Simulation summary

- pyrite IrO2, -3% (001) biaxial strain: r2SCAN electronic DOS in a window of about ±0.4 eV centered on the Fermi energy 0.609 states/eV per atom, strain energy 28.93 meV per atom, average in-plane normal stress (+ tensile, − compressive) -15.63 GPa
- Ge2 Sc2 Te7 (C2/m): PBEsol electronic DOS in a window of about ±0.4 eV centered on the Fermi energy 0.446 states/eV per atom
- Hf5 N8 Sc2 Zr1 (I4/mmm), at a pressure of 6 GPa: PBEsol electronic DOS in a window of about ±0.4 eV centered on the Fermi energy 0.276 states/eV per atom
- Mg2Ge (Pnma), -0.8% biaxial strain in the (001) plane: LDA electronic DOS in a window of about ±0.4 eV centered on the Fermi energy 0.207 states/eV per atom, strain energy 1.018 meV per atom, average in-plane normal stress (+ tensile, − compressive) -0.987 GPa
- Co1 Ga5 La1 Ni1 (C2/c): r2SCAN electronic DOS in a window of about ±0.4 eV centered on the Fermi energy 0.388 states/eV per atom, relative energy vs. Imm2 ordering -1.065 meV per atom
- Ga2 Sc1 Se6 Y3 (Cm), -0.8% (100) biaxial strain: HISS electronic DOS in a window of about ±0.4 eV centered on the Fermi energy 0.388 states/eV per atom, strain energy 1.088 meV per atom, average in-plane normal stress (+ tensile, − compressive) -0.887 GPa
- RuCoNi2Si8 (R-3m), -3% uniaxial strain along [1-100]: PBEsol electronic DOS in a window of about ±0.4 eV centered on the Fermi energy 0.270 states/eV per atom, strain energy 6.600 meV per atom, applied uniaxial stress (σ > 0 for tension) -5.163 GPa
- La6PAs5 (C2/m), +3% shear strain between [001] and [010]: PBEsol electronic DOS in a window of about ±0.4 eV centered on the Fermi energy 0.180 states/eV per atom, strain energy 3.517 meV per atom, shear component of the stress tensor 1.325 GPa
- RuNi7Ge4 (P-3m1): TASK electronic DOS in a window of about ±0.4 eV centered on the Fermi energy 0.540 states/eV per atom
- Ag1 Fe1 Se4 Sn1 (Imma), -1% (001) biaxial strain: PBEsol electronic DOS in a window of about ±0.4 eV centered on the Fermi energy 0.631 states/eV per atom, spin polarization ratio near the Fermi energy -45.44 %, largest local spin magnetic moment μ_spin 0.828 Bohr magnetons, strain energy 1.086 meV per atom, average in-plane normal stress (+ tensile, − compressive) -0.744 GPa
- Ni1 O6 Sr2 Ta1 (Fm-3m), ferromagnetic configuration: r2SCAN electronic DOS in a window of about ±0.4 eV centered on the Fermi energy 0.147 states/eV per atom, spin polarization ratio near the Fermi energy 94.08 %, largest local spin magnetic moment μ_spin 1.027 Bohr magnetons
- Ga1 Li2 Mn1 Se4 (P2/m), nonmagnetic calculation: r2SCAN electronic DOS in a window of about ±0.4 eV centered on the Fermi energy 0.833 states/eV per atom
- Fe2 Pd3 Pt3 (Fmmm): r2SCAN electronic DOS in a window of about ±0.4 eV centered on the Fermi energy 0.792 states/eV per atom, largest local spin magnetic moment μ_spin 3.631 Bohr magnetons
- AlInBi4Se8 (P2/m), +1% uniaxial strain along [100]: PBEsol+D3(BJ) electronic DOS in a window of about ±0.4 eV centered on the Fermi energy 0.377 states/eV per atom
- Ag5 Al1 Ca1 Ga1 (Cmcm), using the CaPd5AlGa cell parameters: PBEsol electronic DOS in a window of about ±0.4 eV centered on the Fermi energy 0.307 states/eV per atom
- Ag1 Cu1 Ge1 Hg1 S4 (Ama2), using the AgCuHgGeSe4 cell parameters: N12 (remark: doubtful: a control may not isolate what it is meant to, or may not be quite as described) electronic DOS in a window of about ±0.4 eV centered on the Fermi energy 0.423 states/eV per atom